First-principles data

Crystal & Symmetry & Theory & Remark & Formation energy [eV/atom] \\
\hline
WSnF$_5$ & C2/c & PET-MAD-S 1.6 (machine-learned potential) & - & -2.11 \\
AgCu15Al4 & P4/mmm & WC & doubtful: it includes the strain energy of another functional's geometry & -0.14 \\
Al5As3Sb2 & R3m & r²SCAN-L & doubtful: it includes the strain energy of another functional's geometry & -0.43 \\
ScNbO$_4$ & C2/c & GAM & doubtful: it includes the strain energy of another functional's geometry & -2.62 \\
KNaPH & P3m1 & LDA & doubtful: it includes the strain energy of another functional's geometry & -0.37 \\
ZrTiSi & I4/mmm & PET-OMAD-S (machine-learned potential) & - & -0.84 \\
Ni$_3$Cu & R-3m & PBEsol & - & 0.02 \\
ordered Hg$_{0.2}$Zn$_{0.8}$S$_{0.2}$Te$_{0.8}$ & Imm2 & SOGGA & doubtful: it includes the strain energy of another functional's geometry & -0.33 \\
Sr$_6$SiSn$_2$ & P-62m & r²SCAN & - & -0.62 \\
Zn$_3$Sb$_2$O$_6$ & P2$_1$/c & r²SCAN & - & -1.52 \\
ZrV$_6$MnFe & Cm & HSE06 & doubtful: it includes the strain energy of another functional's geometry & 0.23 \\
MoPt$_2$Se$_2$S$_3$Te & P1 & r²SCAN & doubtful: it includes the strain energy of another functional's geometry & -0.38 \\
HfTi$_5$Ga$_6$ & Immm & HSE06 & doubtful: it includes the strain energy of another functional's geometry & -0.51 \\
Sc$_2$BiO & P4/nmm & LDA & doubtful: it includes the strain energy of another functional's geometry & -2.08 \\
Ti$_2$NbNi$_3$Cu$_3$Al$_3$ & Imm2 & BLYP & doubtful: it includes the strain energy of another functional's geometry & -0.40 \\
Sc$_6$Sn$_2$S & P-3m1 & PBEsol & - & -0.82 \\